Formula, Space group, experiment, Method, Remark, Result
TlAcTe2, "R-3m, #166", -, hybrid DFT (HSE06), -, calculated energy gap 1.71 eV
YAuAl3, I4mm, -, DFT (r2SCAN), -, cell volume per atom 19.4 Å³/atom
Cs2TlPaF8, I-4m2, -, DFT (r2SCAN), -, 5p orbital population per Cs atom (occupied states) 5.9; occupied Cs 5p band centre relative to the VBM -4.94 eV; 6s orbital population per Tl atom (occupied states) 1.9; occupied Tl 6s band centre relative to the VBM -1.43 eV; 6p orbital population per Tl atom (occupied states) 0.3; occupied Tl 6p band centre relative to the VBM -2.53 eV
BaLaAu2Sb2, "P6_3/mmc, #194", -, r2SCAN+rVV10, -, bulk resistivity times mean free path along the axis where the product is largest 73.4 ×10⁻¹⁶ Ω m²
tin (Sn), "I4/m, #87", "Sn (α, Fd-3m): band gap = 0.0 eV (300 K)", hybrid DFT (HSE06), -, calculated energy gap 0.00 eV
Ag4Al5, P-1, -, DFT (r2SCAN), -, N_4d(EF) of Ag in states/(eV·Ag atom) 0.057; N_3p(EF) of Al in states/(eV·Al atom) 0.26
Ti2Mn3Ge, "P6_3/mmc, #194", -, DFT (r2SCAN), -, mean atoms-in-molecules (AIM) charge on Ti 1.21 e; mean atoms-in-molecules (AIM) charge on Mn -0.43 e; mean atoms-in-molecules (AIM) charge on Ge -1.13 e
Hf2CuSi4, "Cmcm, #63", -, DFT (r2SCAN), "metallic, and in good metals electrons carry most of the heat", electronic thermal conductivity from the Wiedemann–Franz law at room temperature 30 W/(m K); Pugh's ductility index (B/G) 1.40; longitudinal sound velocity vL 5.80 km/s; transverse sound velocity 3.51 km/s; average sound speed v_avg 3.87 km/s; Debye temperature (ΘD) 462 K; minimum lattice thermal conductivity 1.1 W/(m K)